Calculated properties

1. β-Si3N4(0001) termination carrying 6.0 NH2 + 6.0 NH per nm², surface N atom (bonded to H and Si, and to Hf of the adsorbate; level with the adsorbate-free surface's top heavy atom) beside the adsorbed product of the step N-H* + N-Hf(NH2)3* → (N)2Hf(NH2)2* + NH3 (earlier: HfCl4 binds at N-H and loses Cl as HCl, then NH3 replaces the grafted group's Cl with NH2, releasing HCl (three times)), surface coverage 0.67 nm⁻²: PBEsol ΔSCF on r2SCAN+rVV10 geometries (remark: its lab check passed, but had no case like this; the product may have lower forms) N 1s core ionization energy (relative to the vacuum level of the surface with no adsorbate, calibrated using one experimental peak) 400.79 eV, N 1s binding energy shift relative to the substrate peak 0.24 eV